{"compound": "KSc₁₂Hf₆C₈N₇Cl₆", "space_group": "P31m, trigonal", "method": "r2SCAN", "crystal density [g cm⁻³]": 5.65, "energy above the convex hull of competing phases [meV atom⁻¹]": 27, "cohesive energy per atom [eV atom⁻¹]": 6.46, "N(E_F) [per eV per atom]": 0.08}
{"compound": "La₂Rh", "space_group": "R3̄m, rhombohedral", "method": "r2SCAN", "crystal density [g cm⁻³]": 6.55, "energy above the convex hull of competing phases [meV atom⁻¹]": 16, "cohesive energy per atom [eV atom⁻¹]": 5.03, "N(E_F) [per eV per atom]": 0.91}
{"compound": "LuIr2B2", "space_group": "I4/mmm", "method": "PBEsol", "crystal density [g cm⁻³]": 15.15, "N(E_F) [per eV per atom]": 0.34}
{"compound": "ReAlGe", "space_group": "I4mm", "method": "r2SCAN", "crystal density [g cm⁻³]": 11.12, "energy above the convex hull of competing phases [meV atom⁻¹]": -23, "cohesive energy per atom [eV atom⁻¹]": 5.27}
{"compound": "FeTaO4", "space_group": "I41md", "method": "r2SCAN+U", "crystal density [g cm⁻³]": 7.47, "energy above the convex hull of competing phases [meV atom⁻¹]": 18}
{"compound": "Nb4WO13", "space_group": "P1", "method": "r2SCAN", "crystal density [g cm⁻³]": 5.82, "energy above the convex hull of competing phases [meV atom⁻¹]": 30, "cohesive energy per atom [eV atom⁻¹]": 6.66}
{"compound": "HfTaMoO₆", "space_group": "P4₂nm, tetragonal", "method": "r2SCAN+U+rVV10", "crystal density [g cm⁻³]": 8.40, "energy above the convex hull of competing phases [meV atom⁻¹]": 21}
{"compound": "Hf₄O₇(CO₃)", "space_group": "P2₁, monoclinic", "method": "r2SCAN", "crystal density [g cm⁻³]": 8.47, "energy above the convex hull of competing phases [meV atom⁻¹]": 101, "cohesive energy per atom [eV atom⁻¹]": 7.31}
{"compound": "Ho2ScRu2Si3", "space_group": "Amm2", "method": "r2SCAN", "crystal density [g cm⁻³]": 7.56, "energy above the convex hull of competing phases [meV atom⁻¹]": 23, "N(E_F) [per eV per atom]": 0.37}
{"compound": "K₁₉BaO(CN₂)₈F₃", "space_group": "Cm, monoclinic", "method": "r2SCAN+rVV10", "crystal density [g cm⁻³]": 2.45, "energy above the convex hull of competing phases [meV atom⁻¹]": 23, "cohesive energy per atom [eV atom⁻¹]": 4.40}
{"compound": "KAgHgGeS₄", "space_group": "I4̄, tetragonal", "method": "r2SCAN", "crystal density [g cm⁻³]": 4.73, "energy above the convex hull of competing phases [meV atom⁻¹]": 14, "cohesive energy per atom [eV atom⁻¹]": 3.08}
{"compound": "V₉Mn₈Fe₂", "space_group": "R3, rhombohedral", "method": "r2SCAN", "crystal density [g cm⁻³]": 6.70, "energy above the convex hull of competing phases [meV atom⁻¹]": 18, "cohesive energy per atom [eV atom⁻¹]": 4.26, "N(E_F) [per eV per atom]": 0.56}
{"compound": "SnSi7", "space_group": "Cmcm", "method": "r2SCAN+rVV10", "crystal density [g cm⁻³]": 3.05, "energy above the convex hull of competing phases [meV atom⁻¹]": 72, "cohesive energy per atom [eV atom⁻¹]": 4.58, "N(E_F) [per eV per atom]": 0.13}
{"compound": "Bi₂Se₂S", "space_group": "Pnma, orthorhombic", "method": "r2SCAN+rVV10", "crystal density [g cm⁻³]": 7.33, "energy above the convex hull of competing phases [meV atom⁻¹]": 13, "cohesive energy per atom [eV atom⁻¹]": 3.15}
{"compound": "HfTa16B4C15", "space_group": "P-3m1", "method": "r2SCAN", "crystal density [g cm⁻³]": 14.04, "energy above the convex hull of competing phases [meV atom⁻¹]": 10, "cohesive energy per atom [eV atom⁻¹]": 8.29, "N(E_F) [per eV per atom]": 0.28}
{"compound": "Bi4TeSe4S", "space_group": "R-3m", "method": "r2SCAN+rVV10", "crystal density [g cm⁻³]": 7.39, "energy above the convex hull of competing phases [meV atom⁻¹]": 25, "cohesive energy per atom [eV atom⁻¹]": 3.05}
{"compound": "Ni₃Cu₆Ag₂Au₂Al₆", "space_group": "Cmmm, orthorhombic", "method": "r2SCAN", "crystal density [g cm⁻³]": 8.77, "energy above the convex hull of competing phases [meV atom⁻¹]": 42, "cohesive energy per atom [eV atom⁻¹]": 4.07, "N(E_F) [per eV per atom]": 0.29}
{"compound": "KNaTiGeO₅", "space_group": "P1, triclinic", "method": "r2SCAN", "crystal density [g cm⁻³]": 2.70, "energy above the convex hull of competing phases [meV atom⁻¹]": 100, "cohesive energy per atom [eV atom⁻¹]": 5.08}
{"compound": "Li₂MgSn₂Se₄", "space_group": "R3m, rhombohedral", "method": "r2SCAN+rVV10", "crystal density [g cm⁻³]": 4.84, "energy above the convex hull of competing phases [meV atom⁻¹]": 63, "cohesive energy per atom [eV atom⁻¹]": 3.48}
{"compound": "Pd₄Be₃P", "space_group": "I4/mmm, tetragonal", "method": "r2SCAN", "crystal density [g cm⁻³]": 7.70, "cohesive energy per atom [eV atom⁻¹]": 4.40, "N(E_F) [per eV per atom]": 0.277}
{"compound": "Nb2Be17", "space_group": "R-3m", "method": "r2SCAN", "crystal density [g cm⁻³]": 3.35, "energy above the convex hull of competing phases [meV atom⁻¹]": -34, "cohesive energy per atom [eV atom⁻¹]": 4.29, "N(E_F) [per eV per atom]": 0.20, "measured": "density 3.2 g/cm³"}
{"compound": "MgSc₂HfTe₆", "space_group": "Fdd2, orthorhombic", "method": "r2SCAN+rVV10", "crystal density [g cm⁻³]": 5.92, "energy above the convex hull of competing phases [meV atom⁻¹]": 45, "cohesive energy per atom [eV atom⁻¹]": 4.37}
{"compound": "Cu₃P₄S₃I₃", "space_group": "Pnma, orthorhombic", "method": "r2SCAN+rVV10", "crystal density [g cm⁻³]": 3.94, "energy above the convex hull of competing phases [meV atom⁻¹]": 16, "cohesive energy per atom [eV atom⁻¹]": 3.31}
{"compound": "Zn3W3O8", "space_group": "R-3m", "method": "r2SCAN", "crystal density [g cm⁻³]": 7.83, "energy above the convex hull of competing phases [meV atom⁻¹]": 68, "cohesive energy per atom [eV atom⁻¹]": 5.43}